MnNiAs (space group P-62m) was studied in DFT-r2SCAN, where its formation enthalpy equals -0.39 eV per atom.
Ta<sub>3</sub>VC<sub>4</sub> (space group Pm-3m) was studied in DFT-r2SCAN, where its V/N equals 10.8 Å³ per atom.
CsCuFeF<sub>6</sub> (space group C2/m) was studied in r2SCAN+U, where its net spin moment equals 0.00 Bohr magnetons per atom.
IrTeBr (space group C2/m) was studied in DD-r2SCANH with spin-orbit coupling, where its calculated energy gap equals 1.67 eV.
Within DFT-r2SCAN, La<sub>3</sub>MgC (space group Pm-3m) is found to have a V/N of 29.8 Å³ per atom.
Within DFT-HSE06, LiGeReO<sub>6</sub> (space group P312) is found to have a calculated energy gap of 2.71 eV.
Within PBE+D3, Li<sub>2</sub>Ca<sub>3</sub> (space group R-3m) is found to have a V/N of 31.9 Å³ per atom.
Within DFT-r2SCAN, Ba2ZnMoO6 (space group Fm-3m) is found to have a V/N of 13.3 Å³ per atom.